Simulation summary

Crystal; System; Theory; Local moment μ_Au (within atomic spheres, t = 24.9 fs) [μ_B]; Local moment μ_Au (within atomic spheres, t = 52.64 fs) [μ_B]; Local moment μ_Au (within atomic spheres, t = 83.38 fs) [μ_B]; Local moment μ_Au (within atomic spheres, t = 112.35 fs) [μ_B]; Local moment μ_Au (within atomic spheres, t = 154.35 fs) [μ_B]; Local moment μ_Au (within atomic spheres, t = 202.35 fs) [μ_B]
bare Au(100); recoil ejection of Au from the surface, kick along the outward normal to the Au atom, which has 8 Au-Au bonds to the surface and is outermost, 1.35 nm² cell at 0 K, one trajectory after a recoil of 4.465 eV; r²SCAN molecular dynamics; 0.00; 0.00; 0.00; 0.00; 0.00; 0.00